{"formula": "Al₄Ca", "sg": "I4/mmm", "case": "N–vacancy complex (Nᵢ–v_Al), vacancy on the 4e Al site, in a hole beside the vacant site", "xc": "RPBE + defect scattering theory", "remark": "not checked against measurements; less reliable, as a host atom has left its site", "Tr(Δρ_0)/(3c) (c → 0) [μΩ cm per at.%]": 41.4}
{"formula": "(101)-oriented alpha-cristobalite SiO₂ with 4.9 Q3 Si-OH surface sites per nm²", "case": "band of the O-H stretch of weakly hydrogen-bonded OH bonded to Si (the lower in wavenumber of 2 such; 2 modes per cell) at the reacting site before the step O-SiMe3* + Si2Cl6 → O-Si(SiCl3)Cl2* + SiMe3Cl (earlier: SiMe3(NMe2) binds at O-H and loses NMe2 as HNMe2; SiCl3 = trichlorosilyl), 1.6 nm² supercell", "xc": "r²SCAN+rVV10", "remark": "such values missed their lab check in r2SCAN+rVV10", "intensity-weighted band centre (harmonic) [cm^-1]": 3692, "ω_harm (D in place of H) [cm^-1]": 2689}
{"formula": "equiatomic cobalt-iron (CoFe)", "sg": "Pm3̄m", "case": "tensile axis ∥ [100], all other σ_ij = 0", "xc": "RPBE", "true tensile stress at 1% strain [GPa]": 1.44, "true tensile stress at 2.5% strain [GPa]": 3.49, "true tensile stress at 5% strain [GPa]": 6.45, "true tensile stress at 7.5% strain [GPa]": 8.90, "true tensile stress at 10% strain [GPa]": 10.7, "true tensile stress at 12.5% strain [GPa]": 11.9}
{"formula": "N diffusion along the coincidence interface of Cu(111) with Ti-terminated TiN(111)", "case": "matched at 4:3 surface cells, rotated by 30°, TiN strained by -2.4% and -2.4%", "xc": "RPBE", "remark": "the same calculation in r2SCAN missed its lab check; an idealized interface", "E_m(N_i) along [1̄01] [eV]": 0.70, "E_m(N_i) along [12̄1] [eV]": 0.70}
{"formula": "Al₇BN₈", "sg": "Cm", "case": "Pt at the Al position (Pt_Al), ordered-alloy cell, site 4b, N coordination number 4, mean interatomic distance to these N atoms 1.90 Å", "xc": "HSE06", "shortest Pt–N bond length, q = -1 [angstrom]": 2.06, "Pt off-site displacement, q = -1 [angstrom]": 0.66, "shortest Pt–N bond length, q = -2 [angstrom]": 2.08, "Pt off-site displacement, q = -2 [angstrom]": 0.54, "shortest Pt–N bond length, q = -3 [angstrom]": 2.07, "Pt off-site displacement, q = -3 [angstrom]": 0.67}
{"formula": "rutile GeO2", "sg": "P42/mnm", "case": "As on Ge's site next to N on O's site, charge 0, Cs symmetry", "xc": "RPBE at r²SCAN's lattice", "N–As bond length at the defect [angstrom]": 1.789}
{"formula": "SiH₃ on Si-terminated C54 TiSi₂(111) with 15.4 preadsorbed F atoms per nm²", "case": "1.36 nm² surface supercell", "xc": "RPBE//rev-vdW-DF2", "remark": "the same calculation in rev-vdW-DF2 missed its lab check on clean surfaces; the surface itself rearranges; the layer rearranges into a lower form than its reference; the layer has a lower arrangement that the search missed; may include a further rebuilding of the surface", "energy of formation from SiH₄(g) and H₂(g) [eV]": 1.21, "adsorption energy penalty vs. the clean surface (positive = weaker binding) [eV]": 1.19}
{"formula": "tantalum disilicide (TaSi₂)", "sg": "P6₂22", "case": "C in an interstitial position (Cᵢ), in equilibrium with CH₄ and H₂ at 1 bar each, compound phases excluded", "xc": "r2SCAN", "remark": "not checked against measurements", "log₁₀ c_eq (dissolved C atoms per host atom, T = 100 °C)": -54.8, "log₁₀ c_eq (dissolved C atoms per host atom, T = 400 °C)": -28.2, "log₁₀ c_eq (dissolved C atoms per host atom, T = 800 °C)": -15.6}
{"formula": "Ge(100)-p(2×2) (clean, buckled dimers)", "case": "C atom (in C2H6N; bonded to 3 H and N; one of 2 alike) of the adsorbed product of the step Sn(NMe2)4 → Sn(NMe2)3* + NMe2*, at a coverage of 0.78/nm²", "xc": "r²SCAN ΔSCF on r²SCAN+rVV10 geometries", "remark": "its lab check passed, but had no case like this; the product may have lower forms", "C 1s BE (vs. E_vac of the adsorbate-free surface, one-point calibration to experiment) [eV]": 290.10}
{"formula": "amorphous In-Ga-Zn oxide (In:Ga:Zn = 10:1:1)", "case": "O vacancy holding one H (charge 0; as H on metal; the missing O was bonded to 4 In; nearest metals In at 1.9 Å, In at 2.0 Å, In at 2.5 Å, In at 2.9 Å and In at 4.1 Å)", "xc": "HSE06", "remark": "not checked against measurements; a learned potential made the glass; a separate and much higher structure than the next lower charge's; it may ionize in a larger cell", "energy measured from the midpoint of the two neighbouring charge states' energies (never thermodynamically stable if positive) [eV]": 2.04}
{"formula": "amorphous ternary oxide containing indium and gallium in a mole ratio of 3 to 1", "case": "O atom (bonded to 2 In and 1 Ga; 3.78 Å from the defect) at an O vacancy (charge 0; the missing O was bonded to 3 In and 1 Ga; nearest metals In at 1.7 Å, In at 2.0 Å, Ga at 2.4 Å, In at 2.7 Å and In at 3.6 Å)", "xc": "LAK on r²SCAN geometries", "remark": "such values missed their lab check; a learned potential made the glass", "C_Q (e²qQ/h) of ¹⁷O [MHz]": 5.30}
{"formula": "hafnon (hafnium(IV) silicate)", "case": "Mg at the Si position (Mg_Si)", "xc": "r2SCAN", "remark": "this charge state isn't settled", "Bader charge of the Mg atom in charge state +3 [e]": 1.75, "Bader charge of the Mg atom in charge state +2 [e]": 1.75, "Bader charge of the Mg atom in charge state +1 [e]": 1.74, "Bader charge of the Mg atom in charge state -2 [e]": 1.73}
{"formula": "triply charged cation [Rh(C₃H₄N₂)(H₂O)₅]³⁺ in water", "case": "octahedral, singlet, ligand bound by 1 ring N, protonated at ring N; ligand, in any protonation state: pyrazole", "xc": "ωB97M-V/SMD//B3LYP-D4 with 12 explicit outer waters", "net IAO charge on the outer-sphere waters [e]": 0.91}
{"formula": "alpha-aluminum(III) oxide", "sg": "R3̄c", "case": "Cr at the Al position (Cr_Al), charge -1, spin 2, about C1 symmetry, nucleus: Cr with 6 O at 1.97 to 2.20 Å, part of the defect and with the most spin", "xc": "r²SCAN on HSE06 geometries", "remark": "transition-metal guests' couplings missed their lab check; the orbital term is left out, and may be large; in a test radical the isotropic part was over 25% off the all-electron value", "isotropic ⁵³Cr hyperfine coupling constant [MHz]": 27.6, "⁵³Cr dipolar hyperfine coupling A_dip (A∥ = A_iso + 2A_dip) [MHz]": 7.02}
{"formula": "breaking of the Ga-P bond in a cluster model of GaP, Ga(OH)₂(H₂O)-PH₂, on reaction with HF in the aqueous phase", "case": "1 M etchant, 3 extra explicit solvent waters, competing path to the lowest found, bond from metal to incoming group forms first", "xc": "PBE0-D3(BJ)/SMD//B3LYP-D4", "remark": "this method missed its lab check; the metal has fewer neighbors than in many solids, so may react far more easily than its film; the metal may hold too few waters; ωB97M-V's barriers on metals are below measured ones", "effective activation Gibbs energy at 25 °C (maximum rise above the lowest preceding minimum, reactants included) [kJ mol⁻¹]": 63.9}
{"formula": "gas-phase dissociation Zr(OMe)4(PH3) → Zr(OMe)3(PH3) + OCH3", "xc": "PBE0-D3(BJ)//ωB97X-D3(BJ)", "remark": "not checked against measurements", "D_0 [eV]": 4.51}
{"formula": "in-plane migration of the substitutional Ti plus Ni-site vacancy pair along the Σ3 (111)[11̄0] symmetric tilt boundary of NiAl with the CsCl structure", "xc": "r2SCAN", "remark": "not checked against measurements; the defect's lowest form includes an antisite, and might come apart; a path might leave an antisite behind; a lower path may exist", "diffusion barrier along [11̄0] [eV]": 2.57, "diffusion barrier along [112̄] [eV]": 2.57, "lowest-direction migration energy relative to bulk [eV]": -0.30, "migration barrier in the easiest direction minus the bulk's, plus the segregation energy [eV]": -1.56}
{"formula": "B3-type Zn₀.₆₇Mg₀.₃₃O:Y with cation-site occupancies of 12.5% Y and 6.25% compensating vacancies", "case": "fully relaxed, single Zn₂₃Mg₁₆Y₆O₄₈ SQS", "xc": "HSE06 on r²SCAN+rVV10 geometries", "remark": "not checked against measurements", "highest occupied level relative to that of the wurtzite phase, aligned at the anions [eV]": 0.01, "shift of the conduction band minimum from its wurtzite-phase value, referenced to the anions [eV]": -0.07}
{"formula": "pristine AlN(101̄0)", "case": "ordered monolayer of the thiol C12H10S (R-SH → RS* + H*, R = biphenyl-4-yl, H* on a surface anion), molecules packed at 3.24 per nm², 1 to a cell", "xc": "rev-vdW-DF2", "remark": "not checked against measurements", "ΔE_rxn per molecule (vs uncoated surface + gas, negative if favourable) [eV]": -3.75, "areal reaction energy ΔE/A (uncoated surface and gas as reference, ΔE < 0 favorable) [eV/nm²]": -12.1}
{"formula": "rutile tin(IV) oxide", "case": "Ag at the Sn position (Ag_Sn), charge state -1, spin S = 1, roughly D2h local symmetry", "xc": "PBEsol on HSE06 geometries", "total spin-up minus spin-down population of the Ag atoms [electrons]": 0.78, "total spin-up minus spin-down population of the O atoms [electrons]": 1.18, "total spin-up minus spin-down population of the Sn atoms [electrons]": 0.05}
{"formula": "gas-phase formation of W(CH₃)₄F₂ and Al(CH₃)₂F from W(CH₃)₃F₃ and Al(CH₃)₃ via ligand exchange", "xc": "r²SCAN-D4//ωB97X-D3(BJ)", "remark": "not checked against measurements", "H(TS) − ΣH(isolated starting reactants) at 298 K for step 2 of 2 on the singlet path [kJ mol⁻¹]": -65.8}
{"formula": "Al₃Ni₂", "sg": "P3̄m1", "case": "vanadium at the Ni position", "xc": "PBEsol on r²SCAN geometries", "remark": "not checked against measurements", "solution energy of V relative to bulk V and bulk Ni [eV]": 3.02}
{"formula": "Mo(acac)2 adsorbed on the Mo(111) surface", "case": "acac: acetylacetonate", "xc": "rev-vdW-DF2", "net QTAIM charge on the adsorbate [e]": -2.19, "work-function difference between the surface with and without the adsorbate, one adsorbate per 1.55 nm² [eV]": -0.31, "highest adsorbate normal-mode frequency (harmonic approximation) [cm^-1]": 3005}
{"formula": "heavily Si-doped diamond (Fd-3m, doping concentration 2.8 × 10²¹ cm⁻³, 1.56% of C lattice sites)", "case": "periodic charge-neutral doping, pristine r2SCAN lattice constants, SOC not included", "xc": "TASK on r²SCAN geometries", "remark": "not checked against measurements; other states lie between the host-like edges", "computed gap between occupied and unoccupied bands of the doped supercell at the sampled k-points [eV]": 4.081}